Simulation summary

1. Yb2Si2O7 (space group C2/m): DFT-HSE06 calculated energy gap 4.80 eV